First-principles data

DFT (PBEsol) gives CsCl-type MgLa a unit-cell parameter a of 3.908 Å, a crystallographic density Dx of 4.540 g/cc and an average nearest-neighbor distance of 3.385 Å. Experimentally, it has a = 3.96 Å (CsCl type, 298 K).